DFT results

At the r²SCAN+rVV10 level, C$_{12}$H$_8$CdN$_8$ [No. 15] shows a shear modulus μ of 7.3 GPa, a Young's modulus of 19.0 GPa, a Poisson's ratio (μ) of 0.31, a theoretical density of 2.07 g/cc, a bulk modulus B of 16.4 GPa and an A^U of 1.9.
According to DFT-r2SCAN, ScGa2Ge [P4/mmm] has a shear modulus μ of 31.0 GPa, a Young's modulus of 82.7 GPa, a Poisson's ratio (μ) of 0.34, a theoretical density of 6.15 g/cc, a bulk modulus B of 84.0 GPa and an A^U of 0.08.
According to DFT-r2SCAN, Al$_{13}$Fe$_3$ [No. 161] has a shear modulus μ of 73.0 GPa, a Young's modulus of 184 GPa, a Poisson's ratio (μ) of 0.26, a theoretical density of 3.77 g/cc, a bulk modulus B of 126 GPa and an A^U of 0.13.
At the DFT-r2SCAN level, NaCaSiO$_4$H [No. 4] shows a shear modulus μ of 48.2 GPa, a Young's modulus of 122 GPa, a Poisson's ratio (μ) of 0.27, a theoretical density of 2.80 g/cc, a bulk modulus B of 87.3 GPa and an A^U of 0.25.
At the DFT-r2SCAN level, La2Pt6ZnB [R-3m] shows a shear modulus μ of 54.0 GPa, a Young's modulus of 145 GPa, a Poisson's ratio (μ) of 0.34, a theoretical density of 13.7 g/cc, a bulk modulus B of 150 GPa and an A^U of 0.54.
Measurements on KZnBr3(H2O)2 (β, P212121) find a density of 3.054 g/cm³ (single crystal, X-ray density). At the DFT-r2SCAN level, KZnBr$_3$·2H$_2$O [No. 14] shows a shear modulus μ of 6.4 GPa, a Young's modulus of 16.6 GPa, a Poisson's ratio (μ) of 0.30, a theoretical density of 3.09 g/cc, a bulk modulus B of 14.0 GPa and an A^U of 0.38.
At the r²SCAN+U level, CuMoF6 [P-1] shows a shear modulus μ of 21.3 GPa, a Young's modulus of 51.9 GPa, a Poisson's ratio (μ) of 0.22, a theoretical density of 4.41 g/cc, a bulk modulus B of 26.5 GPa and an A^U of 3.1.
According to DFT-r2SCAN, W$_{10}$Si$_3$B$_3$ [No. 42] has a shear modulus μ of 138 GPa, a Young's modulus of 360 GPa, a Poisson's ratio (μ) of 0.30, a theoretical density of 15.5 g/cc, a bulk modulus B of 305 GPa and an A^U of 0.21.
At the DFT-r2SCAN level, Al$_6$MgO$_{10}$ [No. 8] shows a shear modulus μ of 112 GPa, a Young's modulus of 286 GPa, a Poisson's ratio (μ) of 0.27, a theoretical density of 3.63 g/cc, a bulk modulus B of 207 GPa and an A^U of 0.97.
According to DFT-r2SCAN, RhFeV$_6$ [No. 65] has a shear modulus μ of 75.7 GPa, a Young's modulus of 198 GPa, a Poisson's ratio (μ) of 0.31, a theoretical density of 7.44 g/cc, a bulk modulus B of 174 GPa and an A^U of 0.65.
According to DFT-r2SCAN, AuSr$_2$Ge$_2$Si [No. 69] has a shear modulus μ of 45.6 GPa, a Young's modulus of 110 GPa, a Poisson's ratio (μ) of 0.21, a theoretical density of 6.16 g/cc, a bulk modulus B of 59.7 GPa and an A^U of 0.59.
According to DFT-r2SCAN, AlIrHfMg [No. 216] has a shear modulus μ of 72.0 GPa, a Young's modulus of 188 GPa, a Poisson's ratio (μ) of 0.30, a theoretical density of 10.8 g/cc, a bulk modulus B of 157 GPa and an A^U of 1.8.
As measured, MnBaO3 (β, hexagonal, P63/mmc) has a density of 6.07 g/cm³ (pycnometry). According to r²SCAN+U, low-temperature 2H-MnBaO$_3$ has a shear modulus μ of 34.0 GPa, a Young's modulus of 88.6 GPa, a Poisson's ratio (μ) of 0.30, a theoretical density of 5.79 g/cc, a bulk modulus B of 75.0 GPa and an A^U of 3.7.
At the DFT-r2SCAN level, Pt$_4$PdTi$_5$ [No. 123] shows a shear modulus μ of 91.8 GPa, a Young's modulus of 239 GPa, a Poisson's ratio (μ) of 0.30, a theoretical density of 12.2 g/cc, a bulk modulus B of 200 GPa and an A^U of 0.84.
According to DFT-r2SCAN, KLiCdS2 [P3m1] has a shear modulus μ of 21.2 GPa, a Young's modulus of 53.4 GPa, a Poisson's ratio (μ) of 0.26, a theoretical density of 3.17 g/cc, a bulk modulus B of 36.7 GPa and an A^U of 0.22.
According to r²SCAN+U, Mg5Ti13O30 [Cm] has a shear modulus μ of 77.8 GPa, a Young's modulus of 204 GPa, a Poisson's ratio (μ) of 0.31, a theoretical density of 3.69 g/cc, a bulk modulus B of 174 GPa and an A^U of 0.28.
According to r²SCAN+rVV10, Y$_6$Ge$_2$AsTe$_3$ [No. 12] has a shear modulus μ of 46.6 GPa, a Young's modulus of 114 GPa, a Poisson's ratio (μ) of 0.23, a theoretical density of 5.79 g/cc, a bulk modulus B of 70.0 GPa and an A^U of 0.69.
According to r²SCAN+U, Co2TeO3 [C2/c] has a shear modulus μ of 19.7 GPa, a Young's modulus of 52.2 GPa, a Poisson's ratio (μ) of 0.32, a theoretical density of 5.79 g/cc, a bulk modulus B of 23.1 GPa and an A^U of 18.
At the DFT-r2SCAN level, NiLa$_3$ [No. 62] shows a shear modulus μ of 11.9 GPa, a Young's modulus of 30.8 GPa, a Poisson's ratio (μ) of 0.29, a theoretical density of 6.47 g/cc, a bulk modulus B of 23.3 GPa and an A^U of 0.72.
At the DFT-r2SCAN level, CuCo$_3$Mg$_2$ [No. 166] shows a shear modulus μ of 59.4 GPa, a Young's modulus of 151 GPa, a Poisson's ratio (μ) of 0.27, a theoretical density of 5.94 g/cc, a bulk modulus B of 111 GPa and an A^U of 0.18.
According to r²SCAN+U, NbRhNiO$_6$ [No. 102] has a shear modulus μ of 86.8 GPa, a Young's modulus of 227 GPa, a Poisson's ratio (μ) of 0.31, a theoretical density of 6.00 g/cc, a bulk modulus B of 195 GPa and an A^U of 1.6.
At the DFT-r2SCAN level, InTi$_5$ [No. 189] shows a shear modulus μ of 49.9 GPa, a Young's modulus of 130 GPa, a Poisson's ratio (μ) of 0.30, a theoretical density of 5.47 g/cc, a bulk modulus B of 110 GPa and an A^U of 0.24.
At the DFT-r2SCAN level, Ni$_5$Ca$_2$Si$_4$ [No. 69] shows a shear modulus μ of 48.1 GPa, a Young's modulus of 127 GPa, a Poisson's ratio (μ) of 0.32, a theoretical density of 4.91 g/cc, a bulk modulus B of 110 GPa and an A^U of 1.4.
At the DFT-r2SCAN level, GaInPd$_2$Ti$_2$ [No. 187] shows a shear modulus μ of 49.1 GPa, a Young's modulus of 132 GPa, a Poisson's ratio (μ) of 0.34, a theoretical density of 8.34 g/cc, a bulk modulus B of 134 GPa and an A^U of 0.66.
At the DFT-r2SCAN level, Sc6Bi2As [P-62m] shows a shear modulus μ of 49.8 GPa, a Young's modulus of 123 GPa, a Poisson's ratio (μ) of 0.24, a theoretical density of 6.14 g/cc, a bulk modulus B of 77.4 GPa and an A^U of 0.06.